Computed values

| Compound | Symmetry | Theory | Remark | Formation energy [eV/atom] |
|---|---|---|---|---|
| GeSi2O6 | C222 | DFT-r2SCAN | doubtful: it includes the strain energy of another functional's geometry | -2.59 |
| Zr2CoCuSn2 | P3m1 | DFT-PBE | - | -0.39 |